Computed values

LAK on r²SCAN geometries run on amorphous In-Ga-Zn oxide (In:Ga:Zn = 2:3:1), Ga atom (neighbours O at 1.80, 1.88 and 1.92 Å; H at 1.63 Å; nearest metal In at 2.97 Å; 1.63 Å from the defect) at interstitial H (charge -1; as H on metal; nearest metals Ga at 1.6 Å, In at 2.0 Å, Zn at 3.0 Å, Ga at 3.1 Å and In at 3.5 Å) (remark: such values missed their lab check; a learned potential made the glass; usually not the lowest form at this charge; includes a lasting rearrangement of the glass) finished: NQCC C_Q for Ga-71 = 23.9 MHz, electric field gradient asymmetry parameter = 0.74
HISS run on near-interfacial C_i defect in an a-Al2O3/a-InGaZn4O7 stack, 3.5 Å into the amorphous InGaZn4O7 from interface 2, bonded to 3 O at charge +4, bonded to 1 In + 2 O at charge +2, Fermi level at the VBM of amorphous InGaZn4O7, against graphite (remark: one site in one model; includes a wider rearrangement of the stack; not converged with the cell's size; not checked against measurements) finished: ΔHf (q = +4) = -8.72 eV